Relaxed structures from a DFT study of one Si atom on free-standing pristine graphene

They can include metastable forms, forms that only their symmetry keeps from distorting, and reference structures, such as a clean host or a free molecule. Many lattices were held, and may come from another functional. Learned potentials proposed many of the starting structures, and made any amorphous part.

A sheet (72 C and 1 Si atoms, net moment 2 μB), relaxed in r2SCAN+rVV10:
73
Lattice="14.7365 0 0 -7.3683 12.7622 0 0 0 14" pbc="T T F"
C 3.686 0.711 5.844
C 6.141 0.71 5.831
C 2.458 1.42 5.843
C 4.913 1.42 5.825
C 7.369 1.418 5.835
C -0.002 2.84 5.844
C 2.457 2.839 5.815
C 4.913 2.836 5.81
C 7.369 2.836 5.827
C -1.229 3.549 5.845
C 1.228 3.548 5.815
C 3.683 3.546 5.802
C 6.141 3.545 5.812
C 8.597 3.545 5.835
C 11.051 3.547 5.85
C -1.229 4.966 5.827
C 1.227 4.964 5.802
C 3.683 4.964 5.794
C 6.141 4.962 5.81
C 8.596 4.962 5.831
C 11.051 4.965 5.838
C -2.458 5.675 5.832
C -0.003 5.674 5.811
C 2.455 5.673 5.794
C 4.911 5.673 5.802
C 7.367 5.67 5.826
C 9.824 5.672 5.837
C -2.459 7.092 5.835
C -0.003 7.092 5.813
C 2.455 7.091 5.802
C 4.91 7.088 5.815
C 7.367 7.087 5.844
C 9.824 7.089 5.849
C -1.23 7.801 5.827
C 1.225 7.8 5.811
C 3.681 7.798 5.815
C 6.14 7.797 5.844
C -1.231 9.219 5.834
C 1.225 9.217 5.826
C 3.68 9.217 5.844
C -0.003 9.927 5.831
C 2.452 9.925 5.845
C -2.456 11.345 5.848
C -0.002 11.345 5.837
C -1.228 12.054 5.837
C 1.225 12.054 5.849
C 1.234 0.713 5.893
C 8.596 0.708 5.853
C 11.051 0.71 5.906
C -0.002 1.426 5.893
C 9.826 1.417 5.871
C 12.28 1.425 5.906
C 9.825 2.837 5.853
C 12.28 2.841 5.864
C -3.687 7.8 5.852
C 8.595 7.796 5.863
C -3.688 9.22 5.87
C 6.14 9.211 5.893
C 8.595 9.212 5.905
C -4.913 9.927 5.904
C -2.458 9.929 5.852
C 4.904 9.924 5.893
C -4.908 11.348 5.905
C 2.452 11.342 5.863
C -3.682 12.056 5.862
C 3.678 12.05 5.906
C 13.508 0.727 5.955
C 7.366 9.909 5.955
C 4.897 11.335 5.955
C -6.127 12.063 5.954
C 7.379 11.338 6.072
C 6.127 12.061 6.073
Si 6.756 11.697 8.206

A sheet (72 C and 1 Si atoms, net moment 2 μB), relaxed in r2SCAN+rVV10:
73
Lattice="14.7365 0 0 -7.3683 12.7622 0 0 0 14" pbc="T T F"
C 8.585 0.723 5.833
C 11.04 0.724 5.84
C 7.357 1.431 5.836
C 9.812 1.434 5.824
C 12.268 1.433 5.832
C 7.357 2.849 5.831
C 9.813 2.85 5.811
C -0.009 2.853 5.828
C 12.269 2.852 5.805
C -1.239 3.562 5.805
C 1.219 3.563 5.835
C 3.675 3.561 5.847
C 6.129 3.558 5.841
C 8.584 3.558 5.819
C 11.042 3.559 5.8
C -1.237 4.978 5.804
C 1.219 4.98 5.831
C 3.675 4.979 5.849
C 6.13 4.975 5.847
C 8.585 4.976 5.825
C 11.043 4.977 5.802
C -2.466 5.686 5.804
C -0.008 5.688 5.82
C 2.447 5.688 5.846
C 7.358 5.684 5.845
C 9.814 5.686 5.816
C -2.465 7.104 5.819
C -0.008 7.105 5.833
C 9.815 7.102 5.833
C -3.692 7.812 5.832
C -1.236 7.814 5.831
C -1.236 9.23 5.845
C -0.009 11.358 5.849
C 1.217 12.068 5.846
C 1.218 0.741 5.934
C 3.675 0.723 5.891
C 6.13 0.721 5.851
C 13.492 0.726 5.877
C -0.009 1.44 5.872
C 2.446 1.439 5.886
C 4.899 1.431 5.863
C 2.446 2.855 5.85
C 4.901 2.851 5.85
C 4.902 5.685 5.857
C 2.448 7.105 5.86
C 4.902 7.103 5.875
C 7.358 7.101 5.867
C 1.219 7.814 5.853
C 3.676 7.813 5.88
C 6.131 7.809 5.887
C 8.586 7.811 5.863
C -3.691 9.23 5.857
C 1.22 9.232 5.86
C 3.677 9.233 5.894
C 6.131 9.225 5.922
C 8.586 9.224 5.905
C -4.916 9.938 5.9
C -2.463 9.939 5.857
C -0.008 9.941 5.851
C 2.447 9.943 5.875
C 4.902 9.941 5.921
C -4.908 11.349 5.95
C -2.463 11.356 5.866
C 2.445 11.359 5.861
C 4.897 11.362 5.909
C -3.689 12.064 5.898
C -1.236 12.067 5.852
C 3.671 12.07 5.866
C 6.116 12.077 5.948
C 7.359 9.924 5.963
C 7.347 11.353 6.068
C -6.138 12.076 6.059
Si -6.757 11.735 8.2

A sheet (72 C and 1 Si atoms, net moment 2 μB), relaxed in r2SCAN+rVV10:
73
Lattice="14.7365 0 0 -7.3683 12.7622 0 0 0 14" pbc="T T F"
C 3.684 0.71 5.799
C 6.139 0.709 5.776
C 8.594 0.709 5.775
C 11.048 0.709 5.794
C 2.461 1.42 5.822
C 4.912 1.419 5.781
C 7.366 1.419 5.771
C 9.821 1.419 5.779
C 12.272 1.419 5.816
C 2.457 2.838 5.802
C 4.911 2.836 5.774
C 7.367 2.837 5.767
C 9.822 2.836 5.775
C 12.277 2.838 5.803
C 3.683 3.546 5.778
C 6.139 3.546 5.765
C 8.594 3.546 5.767
C 11.05 3.546 5.782
C -1.234 3.551 5.816
C 1.23 3.551 5.815
C -1.231 4.966 5.794
C 1.227 4.966 5.791
C 3.683 4.965 5.77
C 6.139 4.964 5.761
C 8.595 4.964 5.763
C 11.051 4.964 5.775
C -2.459 5.674 5.779
C -0.002 5.675 5.793
C 2.455 5.674 5.774
C 4.91 5.673 5.762
C 7.366 5.673 5.759
C 9.822 5.673 5.766
C -2.458 7.091 5.774
C -0.002 7.091 5.781
C 2.454 7.091 5.77
C 4.91 7.091 5.761
C 7.367 7.091 5.76
C 9.823 7.091 5.766
C -3.686 7.8 5.77
C -1.23 7.8 5.777
C 1.226 7.8 5.775
C 3.682 7.8 5.765
C 6.138 7.799 5.761
C 8.595 7.799 5.765
C -3.685 9.217 5.776
C -1.23 9.218 5.777
C 1.226 9.218 5.775
C 3.682 9.217 5.77
C 6.138 9.217 5.769
C 8.595 9.217 5.773
C -4.913 9.925 5.78
C -2.458 9.926 5.78
C -0.002 9.927 5.778
C 2.454 9.926 5.775
C 4.91 9.925 5.774
C 7.366 9.926 5.777
C -4.913 11.343 5.798
C -2.458 11.345 5.787
C -0.002 11.345 5.778
C 2.454 11.345 5.782
C 4.909 11.343 5.791
C 7.367 11.342 5.801
C -6.14 12.047 5.821
C 6.135 12.048 5.813
C -3.684 12.053 5.8
C -1.229 12.054 5.781
C 1.225 12.054 5.778
C 3.68 12.053 5.793
C 1.235 0.704 5.873
C 13.497 0.704 5.861
C -0.003 1.419 5.9
C -0.002 2.848 5.863
Si 0.04 1.385 8.241
